Simulation summary

Pt4Ni5PdCu2 (I4mm, #107) by PBEsol → energy of mixing from Pt2Pd3Cu and Pt2Ni3Cu in the P4/mmm structure -3.178 meV/atom, Poisson's ratio (Hill average) 0.324, longitudinal speed of sound in a polycrystal 4.913 km/s, transverse speed of sound in a polycrystal 2.507 km/s, elastic Debye temperature 359.8 K